{"formula": "GaAlZn2Ag2Se6", "sg": "#1", "xc": "HSE06", "theoretical density [g/cm³]": 5.202, "mean nearest-neighbour distance [Å]": 2.441, "lattice constant a [Å]": 7.096, "b-axis length [Å]": 7.100, "c lattice constant [Å]": 7.177, "average distance from the Se site to its 4 nearest neighbors [Å]": 2.517}
{"formula": "Zr2Hf2S7Se", "sg": "#156", "xc": "r2SCAN", "electron effective mass m* [m_e]": 0.68}
{"formula": "ordered Zr0.5Ti0.5Co", "sg": "#225", "case": "-2.4% (111) biaxial strain, out-of-plane dimension fixed", "xc": "N12", "total magnetic moment per atom [μ_B/atom]": 0.13}
{"formula": "C3H9ISn", "sg": "#11", "case": "at a pressure of 1.5 GPa", "xc": "PBEsol+D3", "computed bandgap [eV]": 3.41}
{"formula": "strontium tantalum bromide (SrTaBr7)", "sg": "#11", "xc": "PET-MAD-S 1.6 (machine-learned potential)", "heat of formation [eV/atom]": -1.57}
{"formula": "DyIrAl2 intermetallic", "sg": "#63", "xc": "PBEsol", "remark": "not the ground state", "volume per atom [Å3/atom]": 18.5}
{"formula": "YRh2GaGe", "sg": "P4/nmm", "xc": "LDA (VWN)", "N(E) within ~0.2 eV of EF [states/eV per atom]": 0.627}
{"formula": "VIr4Si5", "sg": "P3m1", "xc": "HSE06", "N(E) within ~0.2 eV of EF [states/eV per atom]": 0.288}
{"formula": "chromium boride (Cr5B3)", "sg": "#140", "case": "+2.25% shear deformation between [001] and [100]", "xc": "r2SCAN", "mean nearest-neighbour distance [Å]": 2.070, "d_min(Cr–first shell) [Å]": 2.128, "longest Cr bond length in the first coordination shell [Å]": 2.273}
{"formula": "cubic perovskite CsCdF3", "sg": "Pm-3m", "xc": "r2SCAN", "median optical transition energy [eV]": 13.73}
{"formula": "Cd5OTe4", "sg": "#119", "case": "at a pressure of 1 GPa", "xc": "r2SCAN", "volume change [%]": -1.989}
{"formula": "Nb5Pd", "sg": "P4/mmm", "xc": "revTPSS", "N(E) within ~0.2 eV of EF [states/eV per atom]": 1.081}
{"formula": "VTa2SiC4", "sg": "#156", "xc": "WC", "N(E) within ~0.2 eV of EF [states/eV per atom]": 0.553}
{"formula": "Ag", "sg": "Fm-3m", "xc": "PBEsol", "N(E) within ~0.2 eV of EF [states/eV per atom]": 0.262, "average Fermi velocity [10⁵ m/s]": 14.21, "Hill shear modulus [GPa]": 34.89, "Hill-averaged Young's modulus [GPa]": 95.31, "elastic modulus C11 [GPa]": 143.2, "elastic modulus C12 [GPa]": 106.2, "observed": "shear modulus = 28 GPa (approximate), Young's modulus = 76 GPa (fcc), C11 = 124 GPa (fcc, 298 K), C12 = 93.4 GPa (A1, single crystal, 298 K, adiabatic)"}
{"formula": "C12H14N4O2", "sg": "#14", "case": "at a pressure of 6 GPa", "xc": "rVV10", "electron effective mass m* [m_e]": 1.80}
{"formula": "silver iridium sulfide (AgIrS2)", "sg": "#164", "xc": "r²SCAN+D3(BJ)", "remark": "doubtful", "mean clamped-ion dielectric constant": 14.81, "polarization-averaged long-wavelength refractive index": 3.848}